Relaxed structures from a DFT study of interstitial Mn at the perfect 60° dislocation in Si (Fd-3m)

They can include metastable forms and reference structures, such as a clean host or a free molecule. Learned potentials proposed many of the starting structures, and made any amorphous part.

The defect in the dipole's cell (MnSi576, charge +1, net moment 6 μB), relaxed in r2SCAN:
577
Lattice="18.2425 -18.9558 -1.0481 21.6862 18.9558 0.6063 0 0 15.3992" pbc="T T T"
Si 23.814 -0.408 -0.18
Si 25.947 0.453 -0.188
Si 17.625 -2.76 -0.059
Si 19.823 -16.199 0.01
Si 22.108 -15.4 0.023
Si 15.475 -3.596 0.008
Si 22.101 -3.562 -0.03
Si 24.309 -2.743 -0.008
Si 15.482 -15.43 0.065
Si 15.637 -13.079 0.134
Si 22.273 -13.032 0.072
Si 24.547 -12.269 0.113
Si 17.843 -12.248 0.088
Si 17.889 -9.889 0.107
Si 24.593 -9.875 0.11
Si 20.1 -9.085 0.083
Si 13.499 -6.83 0.145
Si 20.047 -6.722 0.052
Si 26.842 -6.649 0.126
Si 15.641 -5.948 0.087
Si 22.258 -5.926 0.052
Si 11.299 -3.176 0.143
Si 13.541 -9.148 0.174
Si 26.849 -9.076 0.17
Si 29.096 -5.763 0.19
Si 29.1 -3.309 0.151
Si 11.341 -9.876 0.341
Si 10.891 -0.928 0.331
Si 31.539 -2.632 0.355
Si 9.128 -6.139 0.48
Si 38.803 -0.427 0.518
Si 32.229 -0.322 0.466
Si 34.507 0.401 0.524
Si 6.912 -6.777 0.601
Si 9.144 -3.853 0.587
Si 34.948 2.736 0.729
Si 4.989 -2.744 0.755
Si 30.796 3.851 0.894
Si 33.027 6.774 0.878
Si 5.432 -0.408 0.969
Si 7.707 0.312 1.039
Si 1.15 0.413 0.976
Si 30.811 6.136 0.999
Si 8.398 2.621 1.134
Si 28.596 9.873 1.136
Si 29.052 0.898 1.205
Si 28.645 3.155 1.314
Si 10.84 3.29 1.343
Si 10.84 5.744 1.297
Si 26.434 6.822 1.312
Si 13.087 9.06 1.317
Si 26.397 9.141 1.293
Si 24.302 13.07 1.345
Si 17.675 5.914 1.431
Si 24.292 5.941 1.384
Si 13.093 6.634 1.361
Si 19.885 6.712 1.427
Si 19.835 9.075 1.398
Si 15.343 9.861 1.374
Si 22.046 9.881 1.37
Si 22.096 12.24 1.392
Si 15.392 12.256 1.374
Si 17.666 13.019 1.414
Si 24.457 15.421 1.417
Si 15.62 2.726 1.495
Si 22.299 2.749 1.535
Si 17.828 3.548 1.514
Si 24.446 3.588 1.467
Si 17.836 15.386 1.466
Si 20.12 16.187 1.476
Si 13.975 -0.456 1.676
Si 20.53 -0.414 1.725
Si 16.113 0.39 1.665
Si 22.704 0.408 1.732
Si 27.175 -0.306 1.752
Si 18.757 -15.398 1.946
Si 18.753 -3.568 1.882
Si 25.539 -3.502 1.949
Si 14.376 -2.806 1.928
Si 20.937 -2.761 1.872
Si 16.52 -16.237 1.969
Si 18.929 -13.038 2.002
Si 21.167 -12.237 1.998
Si 21.218 -9.869 2.007
Si 16.796 -9.096 2.037
Si 23.456 -9.081 2.025
Si 16.737 -6.743 2.013
Si 23.417 -6.702 1.988
Si 18.921 -5.928 1.969
Si 25.652 -5.886 2.027
Si 12.364 -3.904 2.047
Si 27.781 -2.616 2.006
Si 14.578 -12.259 2.067
Si 14.612 -9.922 2.095
Si 27.973 -9.921 2.113
Si 30.23 -6.62 2.14
Si 12.436 -6.186 2.122
Si 32.519 -5.881 2.246
Si 10.238 -9.157 2.303
Si 32.642 -3.494 2.286
Si 34.989 -2.762 2.349
Si 31.178 0.713 2.297
Si 10.23 -6.857 2.365
Si 35.504 -0.432 2.443
Si 5.865 -5.96 2.55
Si 8.125 -2.949 2.547
Si 37.772 0.382 2.457
Si 5.938 -3.633 2.647
Si 33.959 3.619 2.671
Si 10.845 -0.895 2.776
Si 31.754 2.943 2.76
Si 34.058 5.949 2.774
Si 2.188 -0.397 2.903
Si 4.476 0.407 2.939
Si 8.567 -0.667 2.959
Si 4.951 2.744 2.996
Si 29.716 6.838 2.971
Si 29.698 9.14 3.032
Si 7.298 3.466 3.061
Si 7.418 5.857 3.095
Si 27.545 6.069 3.219
Si 9.707 6.599 3.199
Si 11.962 9.901 3.223
Si 25.309 9.936 3.216
Si 12.148 2.626 3.323
Si 27.628 3.75 3.326
Si 14.285 5.878 3.306
Si 16.519 6.693 3.344
Si 23.187 6.734 3.308
Si 16.481 9.073 3.309
Si 23.135 9.087 3.288
Si 18.72 9.861 3.324
Si 18.774 12.229 3.336
Si 25.345 12.263 3.254
Si 21.014 13.03 3.329
Si 25.553 2.798 3.401
Si 14.395 3.495 3.384
Si 21.171 3.562 3.443
Si 21.005 5.92 3.357
Si 21.19 15.39 3.391
Si 23.433 16.221 3.372
Si 12.689 0.307 3.504
Si 18.989 2.749 3.46
Si 17.222 -0.422 3.633
Si 19.386 0.403 3.626
Si 23.906 -0.395 3.678
Si 26.065 0.483 3.668
Si 22.105 -3.556 3.818
Si 17.635 -2.765 3.798
Si 24.32 -2.74 3.842
Si 19.818 -16.197 3.861
Si 15.467 -15.43 3.902
Si 22.101 -15.394 3.872
Si 22.27 -13.028 3.921
Si 17.84 -12.25 3.936
Si 20.1 -9.084 3.931
Si 20.048 -6.72 3.899
Si 15.641 -5.954 3.943
Si 22.261 -5.923 3.899
Si 15.488 -3.599 3.853
Si 11.221 -2.996 3.857
Si 15.631 -13.076 3.972
Si 24.544 -12.266 3.96
Si 17.888 -9.89 3.955
Si 24.591 -9.873 3.958
Si 26.847 -9.076 4.018
Si 13.513 -6.868 4.049
Si 26.838 -6.651 3.974
Si 29.089 -5.764 4.035
Si 29.082 -3.314 3.986
Si 13.546 -9.178 4.053
Si 11.34 -9.898 4.195
Si 31.507 -2.642 4.194
Si 32.078 -0.312 4.224
Si 9.137 -6.093 4.318
Si 34.412 0.408 4.333
Si 6.923 -6.752 4.443
Si 9.136 -3.795 4.411
Si 38.796 -0.429 4.374
Si 5.015 -2.745 4.621
Si 34.926 2.735 4.56
Si 33.018 6.751 4.734
Si 1.127 0.419 4.821
Si 30.802 3.799 4.761
Si 5.536 -0.42 4.859
Si 30.805 6.095 4.856
Si 7.88 0.291 4.976
Si 8.432 2.627 4.994
Si 28.601 9.896 4.981
Si 26.422 6.864 5.116
Si 26.395 9.174 5.12
Si 10.856 3.299 5.201
Si 10.846 5.749 5.151
Si 24.293 5.952 5.227
Si 13.097 6.637 5.211
Si 13.088 9.062 5.167
Si 19.836 9.073 5.25
Si 15.343 9.862 5.226
Si 22.047 9.88 5.222
Si 22.098 12.24 5.245
Si 15.392 12.254 5.226
Si 24.308 13.064 5.206
Si 15.61 2.726 5.343
Si 28.703 3.015 5.264
Si 24.441 3.6 5.309
Si 17.672 5.91 5.282
Si 19.884 6.709 5.28
Si 17.665 13.017 5.264
Si 17.833 15.383 5.316
Si 24.474 15.419 5.28
Si 20.115 16.185 5.325
Si 22.299 2.756 5.378
Si 17.824 3.543 5.364
Si 13.842 -0.501 5.498
Si 16.009 0.378 5.499
Si 20.552 -0.412 5.562
Si 27.22 -0.336 5.646
Si 22.716 0.414 5.554
Si 18.761 -3.57 5.736
Si 20.944 -2.759 5.723
Si 16.502 -16.233 5.814
Si 18.746 -15.401 5.796
Si 21.163 -12.24 5.849
Si 23.414 -6.706 5.839
Si 18.93 -5.928 5.82
Si 12.292 -3.735 5.81
Si 25.536 -3.512 5.8
Si 14.378 -2.809 5.765
Si 18.922 -13.041 5.853
Si 14.594 -12.274 5.922
Si 21.215 -9.872 5.858
Si 16.801 -9.094 5.888
Si 23.453 -9.085 5.875
Si 16.746 -6.739 5.864
Si 12.388 -6.06 5.938
Si 25.648 -5.894 5.879
Si 27.781 -2.645 5.86
Si 14.629 -9.948 5.955
Si 27.973 -9.916 5.963
Si 30.228 -6.614 5.988
Si 10.242 -9.141 6.143
Si 32.516 -5.871 6.093
Si 32.637 -3.48 6.129
Si 10.222 -6.838 6.205
Si 34.982 -2.756 6.194
Si 31.355 0.657 6.226
Si 35.443 -0.418 6.267
Si 37.739 0.387 6.297
Si 29.065 0.905 6.263
Si 5.882 -5.954 6.405
Si 8.186 -2.948 6.42
Si 5.982 -3.624 6.512
Si 33.999 3.625 6.53
Si 31.811 2.938 6.621
Si 34.073 5.951 6.626
Si 2.168 -0.394 6.729
Si 4.438 0.419 6.747
Si 4.95 2.75 6.836
Si 29.711 6.855 6.808
Si 8.769 -0.724 6.917
Si 7.298 3.481 6.901
Si 7.417 5.868 6.939
Si 29.703 9.155 6.873
Si 27.506 6.182 7.041
Si 9.707 6.606 7.047
Si 27.567 3.899 7.096
Si 23.141 9.089 7.14
Si 11.962 9.906 7.072
Si 25.325 9.915 7.078
Si 25.363 12.252 7.112
Si 12.15 2.595 7.181
Si 25.552 2.813 7.233
Si 14.39 3.485 7.237
Si 14.281 5.87 7.158
Si 21.012 5.918 7.209
Si 16.515 6.689 7.194
Si 23.195 6.737 7.159
Si 16.479 9.069 7.159
Si 18.717 9.858 7.174
Si 18.77 12.226 7.186
Si 21.009 13.027 7.179
Si 21.182 15.387 7.237
Si 23.419 16.225 7.213
Si 18.993 2.749 7.309
Si 21.177 3.558 7.293
Si 17.218 -0.418 7.447
Si 12.752 0.281 7.426
Si 23.835 -0.398 7.523
Si 19.393 0.402 7.454
Si 25.968 0.475 7.481
Si 17.626 -2.76 7.64
Si 19.821 -16.2 7.708
Si 22.106 -15.401 7.722
Si 15.476 -3.596 7.707
Si 22.107 -3.557 7.67
Si 24.318 -2.736 7.691
Si 15.475 -15.432 7.766
Si 15.634 -13.081 7.834
Si 22.272 -13.032 7.771
Si 24.546 -12.27 7.812
Si 17.841 -12.249 7.788
Si 17.889 -9.889 7.806
Si 24.592 -9.875 7.81
Si 20.101 -9.084 7.782
Si 13.499 -6.831 7.844
Si 20.049 -6.72 7.752
Si 26.84 -6.651 7.824
Si 15.641 -5.949 7.787
Si 22.261 -5.923 7.751
Si 29.092 -3.31 7.842
Si 11.299 -3.176 7.842
Si 13.541 -9.149 7.873
Si 26.848 -9.076 7.869
Si 29.092 -5.763 7.89
Si 11.341 -9.879 8.039
Si 10.892 -0.928 8.031
Si 31.525 -2.643 8.056
Si 9.128 -6.138 8.18
Si 38.795 -0.425 8.213
Si 32.171 -0.329 8.17
Si 34.466 0.401 8.234
Si 6.913 -6.777 8.3
Si 9.144 -3.853 8.287
Si 34.939 2.733 8.427
Si 4.99 -2.744 8.454
Si 30.807 3.84 8.584
Si 33.027 6.77 8.575
Si 5.434 -0.409 8.668
Si 7.709 0.312 8.738
Si 1.145 0.413 8.673
Si 29.04 0.911 8.702
Si 30.812 6.129 8.692
Si 8.399 2.621 8.833
Si 28.597 9.873 8.834
Si 28.649 3.161 8.995
Si 10.84 3.291 9.042
Si 10.84 5.744 8.997
Si 26.435 6.824 9.015
Si 13.086 9.061 9.016
Si 26.398 9.143 9
Si 24.302 13.069 9.045
Si 17.674 5.914 9.13
Si 24.292 5.947 9.085
Si 13.092 6.635 9.06
Si 19.885 6.712 9.126
Si 19.835 9.075 9.098
Si 15.342 9.862 9.074
Si 22.046 9.881 9.071
Si 22.096 12.24 9.092
Si 15.391 12.257 9.073
Si 17.665 13.02 9.112
Si 24.457 15.421 9.116
Si 15.619 2.726 9.194
Si 22.302 2.752 9.237
Si 17.826 3.549 9.212
Si 24.448 3.595 9.155
Si 17.832 15.388 9.163
Si 20.118 16.188 9.174
Si 13.974 -0.456 9.375
Si 20.533 -0.414 9.427
Si 27.198 -0.312 9.441
Si 16.112 0.39 9.363
Si 22.709 0.41 9.427
Si 18.756 -15.397 9.645
Si 18.754 -3.567 9.582
Si 25.547 -3.497 9.648
Si 14.376 -2.806 9.627
Si 20.939 -2.76 9.571
Si 16.519 -16.237 9.668
Si 18.928 -13.037 9.701
Si 21.168 -12.236 9.697
Si 21.219 -9.868 9.707
Si 16.795 -9.097 9.737
Si 23.458 -9.078 9.724
Si 16.737 -6.743 9.712
Si 23.42 -6.698 9.688
Si 18.921 -5.928 9.668
Si 25.657 -5.884 9.727
Si 12.364 -3.904 9.746
Si 27.799 -2.624 9.717
Si 14.575 -12.262 9.767
Si 14.61 -9.925 9.795
Si 27.973 -9.921 9.813
Si 30.23 -6.62 9.839
Si 12.436 -6.187 9.822
Si 32.519 -5.881 9.947
Si 10.239 -9.158 10.002
Si 32.641 -3.494 9.985
Si 34.988 -2.761 10.047
Si 31.124 0.709 10.033
Si 10.23 -6.858 10.065
Si 35.498 -0.431 10.137
Si 5.864 -5.96 10.249
Si 8.124 -2.948 10.246
Si 37.769 0.382 10.154
Si 5.938 -3.633 10.347
Si 33.957 3.611 10.373
Si 10.845 -0.896 10.476
Si 31.747 2.937 10.464
Si 34.054 5.943 10.473
Si 2.188 -0.396 10.598
Si 4.477 0.407 10.636
Si 8.567 -0.667 10.659
Si 4.951 2.744 10.694
Si 29.725 6.839 10.666
Si 29.699 9.141 10.73
Si 7.298 3.466 10.76
Si 7.418 5.857 10.794
Si 27.557 6.072 10.921
Si 9.707 6.599 10.898
Si 11.962 9.901 10.923
Si 25.308 9.937 10.92
Si 12.147 2.626 11.022
Si 27.639 3.74 11.027
Si 14.284 5.878 11.005
Si 16.518 6.693 11.043
Si 23.185 6.733 11.009
Si 16.481 9.073 11.008
Si 23.135 9.087 10.989
Si 18.719 9.861 11.023
Si 18.773 12.229 11.034
Si 25.345 12.264 10.956
Si 21.013 13.03 11.028
Si 25.547 2.816 11.101
Si 14.394 3.495 11.083
Si 21.167 3.562 11.141
Si 21.002 5.92 11.058
Si 21.19 15.39 11.088
Si 23.433 16.222 11.07
Si 12.688 0.307 11.203
Si 18.986 2.749 11.158
Si 17.219 -0.423 11.331
Si 19.382 0.403 11.322
Si 23.887 -0.409 11.383
Si 26.054 0.492 11.366
Mn 28.802 0.867 11.396
Si 22.104 -3.555 11.518
Si 17.634 -2.765 11.497
Si 24.323 -2.747 11.542
Si 19.82 -16.196 11.559
Si 15.473 -15.427 11.603
Si 22.103 -15.393 11.571
Si 22.271 -13.027 11.62
Si 17.843 -12.248 11.635
Si 20.101 -9.083 11.63
Si 20.049 -6.718 11.598
Si 15.641 -5.955 11.642
Si 22.263 -5.922 11.599
Si 15.487 -3.6 11.552
Si 11.22 -2.997 11.556
Si 15.633 -13.073 11.672
Si 24.544 -12.265 11.659
Si 17.889 -9.888 11.654
Si 24.592 -9.872 11.658
Si 26.849 -9.076 11.718
Si 13.512 -6.869 11.749
Si 26.841 -6.651 11.675
Si 29.093 -5.768 11.739
Si 29.096 -3.315 11.691
Si 13.545 -9.179 11.753
Si 11.339 -9.898 11.895
Si 31.519 -2.638 11.897
Si 32.112 -0.307 11.937
Si 9.137 -6.094 12.017
Si 34.444 0.413 12.045
Si 6.922 -6.752 12.142
Si 9.135 -3.795 12.111
Si 38.803 -0.431 12.066
Si 5.015 -2.745 12.32
Si 34.933 2.738 12.265
Si 33.021 6.749 12.435
Si 1.132 0.419 12.517
Si 30.813 3.81 12.461
Si 5.535 -0.42 12.558
Si 30.804 6.106 12.561
Si 7.879 0.291 12.676
Si 8.432 2.627 12.694
Si 28.6 9.895 12.68
Si 26.425 6.855 12.819
Si 26.396 9.169 12.819
Si 10.855 3.299 12.901
Si 10.846 5.749 12.851
Si 24.292 5.95 12.928
Si 13.097 6.636 12.911
Si 13.088 9.061 12.867
Si 19.834 9.074 12.949
Si 15.344 9.861 12.925
Si 22.046 9.881 12.922
Si 22.097 12.241 12.944
Si 15.394 12.253 12.925
Si 24.307 13.067 12.905
Si 15.607 2.726 13.042
Si 28.729 3.001 12.996
Si 24.433 3.595 13.018
Si 17.67 5.91 12.982
Si 19.882 6.709 12.979
Si 17.666 13.016 12.963
Si 17.835 15.382 13.013
Si 24.472 15.421 12.979
Si 20.117 16.185 13.023
Si 22.29 2.755 13.078
Si 17.822 3.542 13.063
Si 13.841 -0.502 13.197
Si 16.007 0.378 13.198
Si 20.542 -0.416 13.258
Si 22.704 0.413 13.258
Si 18.758 -3.571 13.435
Si 20.94 -2.761 13.422
Si 27.24 -0.339 13.392
Si 16.508 -16.233 13.513
Si 18.751 -15.401 13.495
Si 21.165 -12.239 13.548
Si 23.415 -6.704 13.539
Si 18.929 -5.929 13.52
Si 12.291 -3.736 13.51
Si 25.536 -3.51 13.505
Si 14.377 -2.81 13.464
Si 18.925 -13.04 13.552
Si 14.597 -12.272 13.623
Si 21.216 -9.871 13.557
Si 16.802 -9.094 13.587
Si 23.455 -9.084 13.575
Si 16.745 -6.739 13.563
Si 12.387 -6.061 13.638
Si 25.651 -5.893 13.579
Si 27.792 -2.657 13.566
Si 14.629 -9.947 13.655
Si 27.975 -9.916 13.663
Si 30.233 -6.616 13.69
Si 10.24 -9.142 13.844
Si 32.52 -5.871 13.793
Si 32.647 -3.479 13.831
Si 10.221 -6.839 13.904
Si 34.993 -2.757 13.894
Si 31.393 0.667 13.937
Si 35.481 -0.424 13.967
Si 37.762 0.384 13.994
Si 5.881 -5.954 14.104
Si 8.186 -2.948 14.12
Si 29.105 0.876 14.139
Si 5.982 -3.624 14.211
Si 34.004 3.629 14.233
Si 31.812 2.953 14.333
Si 34.075 5.955 14.33
Si 2.168 -0.392 14.428
Si 4.437 0.419 14.446
Si 4.95 2.75 14.536
Si 29.708 6.856 14.514
Si 8.768 -0.723 14.617
Si 7.298 3.481 14.601
Si 7.418 5.868 14.639
Si 29.699 9.156 14.573
Si 27.508 6.163 14.739
Si 9.707 6.606 14.747
Si 27.554 3.873 14.822
Si 23.141 9.088 14.838
Si 11.964 9.905 14.773
Si 25.324 9.916 14.775
Si 25.362 12.253 14.809
Si 12.15 2.594 14.881
Si 25.538 2.793 14.942
Si 14.39 3.485 14.938
Si 14.281 5.87 14.858
Si 21.01 5.919 14.907
Si 16.515 6.688 14.894
Si 23.194 6.734 14.86
Si 16.479 9.068 14.858
Si 18.716 9.858 14.873
Si 18.771 12.226 14.885
Si 21.009 13.028 14.878
Si 21.182 15.387 14.937
Si 23.418 16.226 14.912
Si 18.99 2.748 15.008
Si 21.172 3.559 14.995
Si 17.215 -0.419 15.146
Si 12.752 0.281 15.126
Si 19.39 0.401 15.154
